crystal & space group & functional & result \\
\hline
MgAg$_3$Ga$_3$ & R$\bar{3}$ & r2SCAN & states at the Fermi level per eV per atom of its element (Ag 4d) 0.046; states at the Fermi level per eV per atom of its element (Ga 4s) 0.047; states at the Fermi level per eV per atom of its element (Ga 4p) 0.33 \\
La4ZrZn5 & P4/mmm & r2SCAN & states at the Fermi level per eV per atom of its element (La 5d) 1.44; states at the Fermi level per eV per atom of its element (La 4f) 0.14; states at the Fermi level per eV per atom of its element (Zr 4d) 0.79; states at the Fermi level per eV per atom of its element (Zn 3d) 0.017 \\
UAm2N4 & Pbam & r2SCAN & states at the Fermi level per eV per atom of its element (U 6d) 0.072; states at the Fermi level per eV per atom of its element (U 5f) 0.54; states at the Fermi level per eV per atom of its element (Am 6d) 0.15; states at the Fermi level per eV per atom of its element (Am 5f) 2.42; states at the Fermi level per eV per atom of its element (N 2p) 0.21 \\
La$_{12}$Cr$_5$C$_{15}$ & P$\bar{6}$2m & r2SCAN & states at the Fermi level per eV per atom of its element (La 5d) 0.22; states at the Fermi level per eV per atom of its element (La 4f) 0.034; states at the Fermi level per eV per atom of its element (Cr 3d) 0.17; states at the Fermi level per eV per atom of its element (C 2p) 0.10 \\
Y$_2$PdAu$_8$ & Immm & r2SCAN & states at the Fermi level per eV per atom of its element (Y 4d) 0.69; states at the Fermi level per eV per atom of its element (Pd 4d) 0.39; states at the Fermi level per eV per atom of its element (Au 5d) 0.070 \\
LaRh$_2$Sn$_4$ & Pnma & r2SCAN & states at the Fermi level per eV per atom of its element (La 5d) 0.37; states at the Fermi level per eV per atom of its element (La 4f) 0.077; states at the Fermi level per eV per atom of its element (Rh 4d) 0.32; states at the Fermi level per eV per atom of its element (Sn 5s) 0.053; states at the Fermi level per eV per atom of its element (Sn 5p) 0.20 \\
SrCe2PuAs4 & P2/m & r2SCAN+rVV10 & states at the Fermi level per eV per atom of its element (Sr 4d) 0.043; states at the Fermi level per eV per atom of its element (Ce 5d) 0.051; states at the Fermi level per eV per atom of its element (Ce 4f) 2.34; states at the Fermi level per eV per atom of its element (Pu 6d) 0.083; states at the Fermi level per eV per atom of its element (Pu 5f) 0.054; states at the Fermi level per eV per atom of its element (As 4s) 0.00 \\
Rb$_3$PbPu$_3$Se$_8$ & R$\bar{3}$m & r2SCAN+rVV10 & states at the Fermi level per eV per atom of its element (Pb 6s) 0.005; states at the Fermi level per eV per atom of its element (Pb 6p) 0.029; states at the Fermi level per eV per atom of its element (Pu 6d) 0.062; states at the Fermi level per eV per atom of its element (Pu 5f) 2.74; states at the Fermi level per eV per atom of its element (Se 4p) 0.048 \\
La3CuAl & C2/m & r2SCAN & states at the Fermi level per eV per atom of its element (La 5d) 0.94; states at the Fermi level per eV per atom of its element (La 4f) 0.11; states at the Fermi level per eV per atom of its element (Cu 3d) 0.073; states at the Fermi level per eV per atom of its element (Al 3p) 0.38 \\
Ba2ZnSb & Amm2 & r2SCAN+rVV10 & states at the Fermi level per eV per atom of its element (Ba 5d) 0.66; states at the Fermi level per eV per atom of its element (Zn 3d) 0.005; states at the Fermi level per eV per atom of its element (Sb 5s) 0.009; states at the Fermi level per eV per atom of its element (Sb 5p) 0.067 \\
Ni$_2$MnSe$_4$ & C2/m & r2SCAN & states at the Fermi level per eV per atom of its element (Ni 3d) 0.47; states at the Fermi level per eV per atom of its element (Mn 3d) 0.35; states at the Fermi level per eV per atom of its element (Se 4p) 0.48 \\
Y12Cu6Bi & Im-3 & r2SCAN & states at the Fermi level per eV per atom of its element (Y 4d) 1.04; states at the Fermi level per eV per atom of its element (Cu 3d) 0.12; states at the Fermi level per eV per atom of its element (Bi 6s) 0.016; states at the Fermi level per eV per atom of its element (Bi 6p) 0.13 \\
MgNi12B5 & Immm & r2SCAN & states at the Fermi level per eV per atom of its element (Ni 3d) 0.50; states at the Fermi level per eV per atom of its element (B 2p) 0.19 \\
Hf$_3$Nb$_2$Ga$_3$ & P6$_3$/mcm & r2SCAN & states at the Fermi level per eV per atom of its element (Hf 5d) 0.31; states at the Fermi level per eV per atom of its element (Nb 4d) 0.66; states at the Fermi level per eV per atom of its element (Ga 4s) 0.006; states at the Fermi level per eV per atom of its element (Ga 4p) 0.18 \\
CaRh$_4$Zn$_8$ & I4/mmm & r2SCAN & states at the Fermi level per eV per atom of its element (Ca 3d) 0.33; states at the Fermi level per eV per atom of its element (Rh 4d) 0.41; states at the Fermi level per eV per atom of its element (Zn 3d) 0.011 \\
Sc$_4$ZrIn & Pmmm & r2SCAN & states at the Fermi level per eV per atom of its element (Sc 3d) 0.97; states at the Fermi level per eV per atom of its element (Zr 4d) 0.93; states at the Fermi level per eV per atom of its element (In 5s) 0.023; states at the Fermi level per eV per atom of its element (In 5p) 0.28 \\
TaNi$_2$Ir & Cmcm & r2SCAN & states at the Fermi level per eV per atom of its element (Ta 5d) 0.17; states at the Fermi level per eV per atom of its element (Ni 3d) 0.30; states at the Fermi level per eV per atom of its element (Ir 5d) 0.19 \\
LaY$_2$Te$_3$ & P$\bar{3}$m1 & r2SCAN+rVV10 & states at the Fermi level per eV per atom of its element (La 5d) 0.93; states at the Fermi level per eV per atom of its element (La 4f) 0.25; states at the Fermi level per eV per atom of its element (Y 4d) 0.90; states at the Fermi level per eV per atom of its element (Te 5s) 0.008; states at the Fermi level per eV per atom of its element (Te 5p) 0.075 \\
Sr$_2$RhSi & R3m & r2SCAN+rVV10 & states at the Fermi level per eV per atom of its element (Sr 4d) 0.59; states at the Fermi level per eV per atom of its element (Rh 4d) 0.67; states at the Fermi level per eV per atom of its element (Si 3p) 0.85 \\
1T-chromium disulfide & - & r2SCAN+rVV10 & states at the Fermi level per eV per atom of its element (Cr 3d) 0.63; states at the Fermi level per eV per atom of its element (S 3p) 0.44 \\
Ta$_4$Ni$_3$S$_{16}$ & C2/m & r2SCAN+rVV10 & states at the Fermi level per eV per atom of its element (Ni 3d) 0.27; states at the Fermi level per eV per atom of its element (Ta 5d) 0.26; states at the Fermi level per eV per atom of its element (S 3p) 0.11 \\
ScMgAl$_2$ & P4/mmm & r2SCAN & states at the Fermi level per eV per atom of its element (Sc 3d) 0.58; states at the Fermi level per eV per atom of its element (Al 3p) 0.21 \\
CrPd$_{15}$In$_4$ & P4/mmm & r2SCAN & states at the Fermi level per eV per atom of its element (Cr 3d) 1.13; states at the Fermi level per eV per atom of its element (Pd 4d) 0.73; states at the Fermi level per eV per atom of its element (In 5s) 0.15; states at the Fermi level per eV per atom of its element (In 5p) 0.15 \\
Cu$_2$GaSeS$_2$ & Cc & r2SCAN & states at the Fermi level per eV per atom of its element (Cu 3d) 0.60; states at the Fermi level per eV per atom of its element (Ga 4s) 0.010; states at the Fermi level per eV per atom of its element (Ga 4p) 0.042; states at the Fermi level per eV per atom of its element (Se 4p) 0.74; states at the Fermi level per eV per atom of its element (S 3p) 0.40 \\
YPd$_2$Au$_3$ & Imm2 & r2SCAN & states at the Fermi level per eV per atom of its element (Y 4d) 0.22; states at the Fermi level per eV per atom of its element (Pd 4d) 0.13; states at the Fermi level per eV per atom of its element (Au 5d) 0.048 \\
La2Ir2Al & Immm & r2SCAN & states at the Fermi level per eV per atom of its element (La 5d) 0.60; states at the Fermi level per eV per atom of its element (La 4f) 0.081; states at the Fermi level per eV per atom of its element (Ir 5d) 0.36; states at the Fermi level per eV per atom of its element (Al 3p) 0.57 \\
CaYCu$_4$ & Immm & r2SCAN & states at the Fermi level per eV per atom of its element (Ca 3d) 0.44; states at the Fermi level per eV per atom of its element (Y 4d) 1.12; states at the Fermi level per eV per atom of its element (Cu 3d) 0.075 \\
AuSn2 & I4/mcm & r2SCAN & states at the Fermi level per eV per atom of its element (Au 5d) 0.081; states at the Fermi level per eV per atom of its element (Sn 5s) 0.076; states at the Fermi level per eV per atom of its element (Sn 5p) 0.34 \\
Mg$_2$ZnGa & P4/mmm & r2SCAN & states at the Fermi level per eV per atom of its element (Zn 3d) 0.008; states at the Fermi level per eV per atom of its element (Ga 4s) 0.062; states at the Fermi level per eV per atom of its element (Ga 4p) 0.58 \\
PdAu$_5$Zn$_8$ & I$\bar{4}$ & r2SCAN & states at the Fermi level per eV per atom of its element (Pd 4d) 0.15; states at the Fermi level per eV per atom of its element (Au 5d) 0.056; states at the Fermi level per eV per atom of its element (Zn 3d) 0.008 \\
Y$_5$Pt$_4$ & Pnma & r2SCAN & states at the Fermi level per eV per atom of its element (Y 4d) 0.85; states at the Fermi level per eV per atom of its element (Pt 5d) 0.13 \\
Ca$_3$Mg$_7$Au$_4$ & C2/m & r2SCAN & states at the Fermi level per eV per atom of its element (Ca 3d) 0.57; states at the Fermi level per eV per atom of its element (Au 5d) 0.041 \\